Calculated properties

compound & space group & case & measured & method & remark & result \\
\hline
ZrWAlC & P-3m1, no. 164 & - & - & DFT (r2SCAN) & - & formation energy -0.37 eV/atom \\
CsKFeGeTe$_{4}$ & I222, no. 23 & - & - & DFT (PBEsol) & doubtful: the gap is so narrow that the bands may be crossed or inverted & calculated band gap 0.05 eV \\
Sr$_{2}$SnO$_{4}$ (strontium orthostannate) & Cmce, no. 64 & at 10 GPa & - & r2SCAN+D3(BJ) & - & volume 13.8 Å³/atom \\
Ca$_{2}$SiO$_{4}$ (dicalcium silicate) & P2$_{1}$/m, no. 11 & - & Ca2SiO4 (phase not stated): formation enthalpy = -538.5 kcal/mol (298 K) & DFT (LDA) & doubtful & formation energy -3.48 eV/atom \\